Simulation summary

When an O atom (neighbours Zn at 1.89 Å (which has 4 O), Zn at 2.01 Å (4 O), In at 2.07 Å (5 O)) in amorphous InGaZnO4 with a low mass density of 4.75 g cm⁻³ (undefected host, quenched structure no. 7) is calculated with HSE06 ΔSCF on r²SCAN geometries (remark: not checked against measurements; a learned potential made the glass), the oxygen 1s core-level binding energy minus its mean value in the film without defects is -0.62 eV. When the reaction cyclo[C(CH2CH3)(SiCl3)CHCHCHCH]* → (EtCp)* + SiCl3* on Ni/Si-terminated NiSi(010) (axes b < a < c) is calculated with harmonic transition-state theory on r²SCAN+rVV10//rev-vdW-DF2 (remark: the same calculation in rev-vdW-DF2 missed its lab check on barriers; the barrier may be too low, as DFT didn't follow the whole path), the lg(k_fwd/s⁻¹) at 200 °C is -8.2, the lg(k_fwd/s⁻¹) at 300 °C is -4.1, the lg(k_fwd/s⁻¹) at 400 °C is -1.3, the 300 °C reverse rate constant per site at unit coverages, log10(k/s⁻¹) is -13.3 and the log10 γ at 300 °C, γ = reaction probability per gas-surface collision is -2.6. When a Ga atom (neighbours O at 1.82, 1.85, 1.86 and 1.90 Å; nearest metal In at 3.00 Å) in amorphous In-Ga oxide (In:Ga = 1:1) (defect-free, quenched sample 4) is calculated with DFT (r2SCAN) (remark: not checked against measurements; a learned potential made the glass), the initial-state Ga 1s binding energy relative to the average for gallium in the defect-free film is 0.30 eV. We ran LC-ωPBE-D3(BJ)/SMD//B3LYP-D4 on the aqueous cleavage of the Si-Si bond of Si(SiH3)(PH2)(OH)-SiH3 (a cluster model of silicon with phosphorus) by HF (associative attack at 1 molar etchant, with 3 more water molecules included explicitly) (remark: this method missed its lab check; the change with temperature is unreliable) and found that its common logarithm of the transition-state theory (TST) rate per bond per second in 1 molar etchant at 80 °C is -4.9. We ran HSE06 on r²SCAN+rVV10 geometries on wurtzite-type AlN ((0001) film, biaxial in-plane strain of -1%) (remark: this method missed its lab check) and found that its theoretical energy gap is 5.85 eV. When atomic F adsorbed on hydroxylated α-Al2O3(0001), with 5.1 terminal OH and 5.1 bridging OH per nm² (0.73 adsorbates per nm²) is calculated with r²SCAN+rVV10 (remark: the gap nearly closes, so it's sensitive to the cell and method; a bond of the surface opens), the distortion energy of the surface on adsorption is 2.19 eV, the interaction energy between the distorted adsorbate and distorted surface is -4.87 eV, the nonlocal vdW term of the adsorption energy is -0.09 eV, the ZPE change on adsorption is 0.06 eV and the largest harmonic wavenumber of the adsorbed species is 737 cm⁻¹. When the reaction SiH2Cl* → SiH2* + Cl* (decomposition of an adsorbed fragment; the group's Cl moves to a surface Si atom that is three or more bonds from its site, and its Si atom bonds to a surface Ge atom that is two bonds from its site) at the two atoms of one dimer (Si-SiH2Cl and Si-Cl) on otherwise clean Si0.5Ge0.5(001)-(2×1) strained to the Si lattice constant (−2.0%) (surface supercell of 2.36 nm²) is calculated with HSE06-D3(BJ)//r²SCAN+rVV10 (remark: r2SCAN+rVV10 missed its lab check on barriers; a state with two lone dangling bonds may have a lower, spin-polarized form; one random arrangement of the alloy; the reference surface relaxed to a lower form), the activation barrier is 0.89 eV and the backward reaction barrier is 0.98 eV. We ran TASK on r²SCAN geometries on As-doped Si (Fd-3m, 2.3×10²⁰ cm⁻³, 0.463 at.% substitutional As) (periodic dopants in the neutral charge state, lattice vectors of the r2SCAN-relaxed undoped host, spin-orbit effects omitted) (remark: not checked against measurements) and found that its doping-induced valence band edge shift (aligned at the host cores) is -0.016 eV, its remaining spectral weight at the top of the valence band is 99 %, its fraction of the valence band edge state on arsenic is 0.4 %, its ΔEC on doping (host-core aligned) is -0.030 eV, its unfolded spectral weight of the conduction band minimum is 97 % and its As character of the CBM is 1.6 %. When B on Si's site next to interstitial O in diamond cubic Si (Fd-3m) (charge -1, C1 but nearly Cs symmetry, local vibrational mode: the 2nd highest of 5) is calculated with HSE06 at r²SCAN's lattice, the ω_harm (64-site cell, 1 k-point) is 688 cm⁻¹. We ran ωB97M-V/SMD//B3LYP-D4 on the third transition state for cleavage of the Ge–Si bond in the SiGe cluster model Ge(OH)3-SiH3 by HF2⁻ in aqueous solution (3 further explicit waters, etchant at 1 mol/L, associative path; at this point: 2 H transfers) and found that its net atomic charge of the germanium centre from intrinsic atomic orbitals is 1.83 e and its IAO partial charge of the leaving silicon atom is -0.01 e. When a Hf atom (in C10H10ClHf; bonded to 10 C and Cl, and to O of the surface) of the adsorbed product of the step O-H* + HfCp2Cl2 → O-Hf(C5H5)2Cl* + HCl on hydroxylated monoclinic HfO2(-111), with 2.3 terminal OH and 2.3 bridging OH per nm² (coverage 0.76 per nm²) is calculated with HSE06 ΔSCF on r²SCAN+rVV10 geometries (remark: its lab check passed, but had no case like this; its calibration, in a metal, may not carry over; the product may have lower forms; less sure for a transition metal in a compound), the Hf 4f7/2 core ionization energy (relative to the vacuum level of the surface with no adsorbate, calibrated using one experimental peak) is 21.33 eV. When Co replacing Si in 4H-CSi (polytype: 4H, site: Si (hexagonal), charge: +1 e) is calculated with DFT (PBEsol) (remark: from a small supercell, whose images affect the defect strongly), the minimum principal value of the onsite force-constant tensor Φii of the cobalt atom is 20.5 eV/Å², the on-site force constant of Co along the intermediate principal axis is 20.5 eV/Å² and the on-site spring constant k_max of cobalt in the direction of greatest stiffness is 20.7 eV/Å². When a C atom (in C4H15HfN2O3Si; bonded to 3 H and N; C-N 1.45 Å) of the adsorbed product of the step Hf-O-H* + SiH(NMe2)3 → Hf-O-SiH(NMe2)2* + HNMe2 (earlier: HfCl4 binds at O-H and loses Cl as HCl, then H2O replaces the grafted group's Cl with OH, releasing HCl (three times)) on (101)-oriented α-cristobalite SiO2 with a single-silanol surface concentration of 4.9 × 10¹⁴ cm⁻² (adsorbate coverage of 0.61 per nm²) is calculated with r²SCAN ΔSCF on r²SCAN+rVV10 geometries (remark: its lab check passed, but had no case like this; the product may have lower forms), the C 1s core ionization energy (relative to the vacuum level of the surface with no adsorbate, calibrated using one experimental peak) is 291.01 eV. When Ru on Ti's site in rock-salt TiN (Fm-3m) is calculated with DFT (r2SCAN) (remark: not checked against measurements), the relaxation volume is 0.7 Å3, the formation energy sensitivity to equibiaxial tensile strain in the (001) plane, ∂E_form/∂ε is -20 meV/% and the strain derivative of the defect formation energy under uniaxial tension along [100] is -8 meV/%. We ran DFT (r2SCAN) on an O atom (bonded to 2 In and 1 Ga; 3.16 Å from the defect) at interstitial H (charge -1; as a hydroxyl; nearest metals Ga at 2.5 Å, In at 2.7 Å, Ga at 3.2 Å, In at 3.2 Å and Ga at 3.5 Å) in amorphous In-Ga-Zn oxide (In:Ga:Zn = 2:2:1) (remark: such values missed their lab check; a learned potential made the glass; it may ionize in a larger cell; metals trap two of the electrons, and in HSE06 such forms are almost never as stable as charge +1; includes a lasting rearrangement of the glass) and found that its ¹⁷O quadrupole coupling constant (C_Q) is 4.97 MHz and its electric-field-gradient (EFG) asymmetry η is 0.86. We ran DFT (r2SCAN) on the tetragonal (P42/nmc) phase of HfO2 doped with Be on 6.25% of cation sites, with 3.12% of the O sites vacant for charge compensation (relaxed lattice parameters and positions (zero stress), one Hf30Be2O62 SQS, no configurational averaging) (remark: the same calculation in r2SCAN+rVV10 missed its lab check; the tetragonal cell is distorted, and is tetragonal only on average) and found that its orientationally averaged static dielectric constant, clamped cell is 31.7, its smallest principal value of εr^S (static) is 21.6, its intermediate principal value of the clamped static dielectric tensor is 29.6 and its largest principal static dielectric constant at fixed strain is 44.0. We ran CCSD(T)//ωB97X-D3(BJ) on the gas-phase dissociation MePO3H2 → PO(OH)2 + CH3 (parent molecule: methylphosphonic acid) (remark: not checked against measurements) and found that its BDE(0 K) is 3.99 eV. We ran r²SCAN+SOC + Boltzmann transport with a constant mean free path on B2 LaMg (cell and coordinates from the r²SCAN meta-GGA) (remark: the same calculation in r2SCAN missed its lab check) and found that its ordinary RH at 295 K (low-field limit, negative if electron-like) is -1.18 ×10⁻¹⁰ m³/C. When the reaction Mo(Cp)* → Mo* + (Cp)* on Mo(110) is calculated with RPBE//rev-vdW-DF2 (remark: this method puts whole depositions too far uphill), the ΔEr (each adsorbed species calculated separately) is -0.12 eV. When Cl on O's site in amorphous In-Zn oxide (In:Zn = 1:1) (at an O site originally bonded to In at 2.10 Å, In at 2.14 Å, In at 2.17 Å, In at 2.18 Å) is calculated with HSE06 (relaxed in HSE06) (remark: a learned potential made the glass; not checked against measurements; one site in one model), the O vacancy filling energy relative to ½Cl2 (q = 0 empty, q = +1 filled, EF at the CBM, negative if exothermic) is -1.50 eV and the O vacancy filling energy relative to ½Cl2 (q = +2 empty, q = +1 filled, EF at the CBM, negative if exothermic) is -0.98 eV. We ran r²SCAN+rVV10 on a free-standing (-111) film of 6 cation layers cut from monoclinic (P21/c) HfO2 (bare, doped with 1 Zr for Hf per 44 Å² cell, dopants in the second cation layer) (remark: not checked against measurements; the k-mesh can miss a band edge) and found that its ionization energy of the surface near the dopants is 6.82 eV, its VBM depth below the far-side vacuum level is 6.85 eV, its depth of the conduction band minimum below the vacuum level of the face near the dopants is 2.68 eV, its electron affinity χ on the far side of the film is 2.71 eV and its theoretical energy gap (counting any surface states) is 4.14 eV. When an ordered monolayer of the alkyne C8H6 (R-C≡CH → RCC* + ½ H2, R = phenyl) on bare Cu(111) is calculated with r²SCAN+rVV10 on rev-vdW-DF2 geometries (remark: this kind of calculation missed its lab check), the most stable coverage by energy per molecule (among 3.64, 4.55 and 5.21) is 4.55 molecules/nm². We ran LAK on r²SCAN geometries on Zr-doped InGaZnO4 (R3m, 25% of In sites substituted, 3.1×10²¹ cm⁻³) (crystalline, separate Ga and Zn layers, periodic dopants (q = 0), undoped r2SCAN cell, w/o SOC) (remark: not checked against measurements) and found that its centre of the Zr d level in the conduction band measured from the top of the valence band is 4.82 eV, its conduction-band Zr d-level bottom (VBM set to zero) is 4.28 eV, its upper edge of the Zr d level in the conduction band relative to the VBM is 5.68 eV, its filling factor of the Zr d level inside the conduction band (CB) is 0.0 % and its Zr contribution to the Zr d-derived level in the conduction band is 63 %. When C in place of one Ru atom 0.8 Å below the stepped Ru(10-15) surface (C relaxes off the site) is calculated with rev-vdW-DF2, the height h of C above the top atoms of the bare surface is -1.15 Å, the shift of C from its lattice site is 0.94 Å, the closest carbon–ruthenium contact distance is 2.05 Å, the AIM atomic charge q_C is -0.67 e and the largest host-lattice atomic displacement u_max is 0.64 Å. We ran PBEsol on rescaled r²SCAN geometries on an excess oxygen atom in a-TaC (in one cell, at the highest saddle of the easiest endless path, with nearby atoms Ta 1.89, Ta 2.03, C 2.30 Å away, without zero-point energy) (remark: not checked against measurements; the glass itself settled at a site, which makes this unsure; a most stable site has a host atom moved to another place, and a lower one may have been missed; for H in metallic glasses such barriers are mostly above the measured ones; a learned potential made the glass) and found that its activation energy of the diffusion coefficient is 3.75 eV. When the reaction CHC* → CH* + C* on Si-terminated HfSi(210) (axes b < c < a) is calculated with harmonic transition-state theory on r²SCAN+rVV10//rev-vdW-DF2 (remark: the same calculation in rev-vdW-DF2 missed its lab check on barriers; the surface itself rearranges), the lg(k_fwd/s⁻¹) at 200 °C is -5.3, the lg(k_fwd/s⁻¹) at 300 °C is -2.0, the lg(k_fwd/s⁻¹) at 400 °C is 0.3 and the 300 °C reverse rate constant per site at unit coverages, log10(k/s⁻¹) is 2.6. When the gas-phase ion-pair formation e⁻ + In(CH2tBu)Cl2 → In(CH2tBu)Cl⁺ + Cl⁻ + e⁻ is calculated with r²SCAN-D4//ωB97X-D3(BJ) (remark: not checked against measurements), the thermochemical threshold at 0 K is 6.91 eV. When interstitial O in monoclinic O2Zr (P21/c) (charge -1, spin 1/2, about C1 symmetry, nucleus: O with 1 O at 2.04 Å and 3 Zr at 2.10 to 2.21 Å, 2.04 Å from the atom with the most spin) is calculated with r²SCAN on HSE06 geometries (remark: this charge is never the stable one), the nuclear quadrupole coupling constant of ¹⁷O is -4.09 MHz and the integrated spin magnetization in the atom's Voronoi volume is 0.383 electrons. When an isolated pair of neutral Rb and Mo atoms (lowest electronic state found, head-on collision, by centre-of-mass energy) is calculated with scalar-relativistic ωB97M-V (remark: not checked against measurements), the classical turning point at 1 eV is 2.344 Å, the classical turning point at 3 eV is 2.081 Å, the classical turning point at 10 eV is 1.744 Å, the classical turning point at 30 eV is 1.465 Å, the classical turning point at 100 eV is 1.165 Å and the classical turning point at 300 eV is 0.907 Å. When loss of chlorine to the surface, cyclo[CH(SiCl)CHCHCHCH]* → cyclo[CH(Si)CHCHCHCH]* + Cl*, on Ru/Si-terminated CsCl-type RuSi(110) is calculated with rev-vdW-DF2 (remark: not checked against measurements), the ΔEr (each adsorbed species calculated separately) is 0.84 eV. We ran HSE06 on r²SCAN geometries on an O atom (bonded to 4 In; 3.18 Å from the defect) at an O vacancy holding one H (charge -1; as H on metal; the missing O was bonded to 3 In and 1 Zn; nearest metals Zn at 1.7 Å, In at 2.1 Å, In at 2.4 Å, In at 2.5 Å and In at 3.5 Å) in amorphous indium gallium zinc oxide with an atomic ratio of In:Ga:Zn = 3:1:2 (remark: such values missed their lab check; a learned potential made the glass; it may ionize in a larger cell; metals trap two of the electrons, and in HSE06 such forms are almost never as stable as charge +1) and found that its ¹⁷O quadrupole coupling constant (C_Q) is 1.76 MHz. We ran r²SCAN with a full core hole on a hydroxyl's O at interstitial H (charge +1) in amorphous In-Ga-Zn oxide (In:Ga:Zn = 1:1:4) (remark: such values missed their lab check; a learned potential made the glass; some sites include a lasting rearrangement of the glass) and found that its O K-edge onset shift relative to the same atom without the defect, averaged over the 3 sites bonded to 1 Ga and 2 Zn is 1.75 eV, its O K-edge onset shift relative to the same atom without the defect, averaged over the 4 sites bonded to 1 In and 2 Zn is 1.94 eV, its shift of the onset of the O K-edge absorption (relative to the same atom without the defect, mean over the 3 sites where it's bonded to 3 Zn) is 1.82 eV, its mean O K-edge XAS centroid shift over 15 sites, relative to the same atom in the defect-free structure is 0.94 eV, its change in centroid energy of an atom's O K-edge absorption on introducing the defect, lowest of 15 sites is 0.41 eV and its shift in the center of gravity of the O K-edge absorption spectrum relative to the same atom in the defect-free structure, highest value among 15 sites is 1.45 eV.